Simulation summary

DFT-HSE06 predicts that Mo substituting for W in Al2WO6 (P42/mnm) (1 in 4) has a calculated width of the largest electronic gap close to E_F of 2.640 eV and a calculated gap between the highest occupied and lowest unoccupied levels of 2.640 eV.